| Crystal | Method | Minimum adsorbate–surface O–Hf distance [angstrom] | Minimum adsorbate–surface C–Si distance [angstrom] | Minimum adsorbate–surface C–Hf distance [angstrom] | Longest oxygen-carbon bond length in the adsorbate [angstrom] | Oxygen–hydrogen bond length in the adsorbate [angstrom] |
|---|---|---|---|---|---|---|
| Si-terminated HfSi(210) (lattice constants b < c < a) with adsorbed COOH | rev-vdW-DF2 | 2.12 | 1.89 | 2.44 | 1.41 | 0.98 |